First-principles data

compound & case & method & remark & mixing energy relative to isostructural BN and BP sheets [meV atom⁻¹] \\
\hline
B₃P₂N & nanosheet & GFN1-xTB (tight binding) & doubtful: the cell and its end members may not have kept one structure & 115.8 \\